Calculated properties

Compound, Space group, Case, Theory, Valence band maximum below the vacuum level [eV]
PbAlO(BO3), "Pnma, orthorhombic", "(101) surface plane, outermost layer O, subsurface B, Pb, 2 O, Pb and O, from the bulk band edges", r2SCAN, 6.82
Ba3Sb2O(010) surface, "Pbam, orthorhombic", "outermost layer Ba, subsurface O, from the bulk band edges", r2SCAN+rVV10, 1.85
SnBrCl(101) surface, "Pnma, orthorhombic", "outermost layer 2 Br, subsurface Sn, from the bulk band edges", r2SCAN+rVV10, 6.59
Y2Bi2O7(10-1) surface, "P21, monoclinic", "outermost layer O, subsurface Bi, from the bulk band edges", r2SCAN, 5.27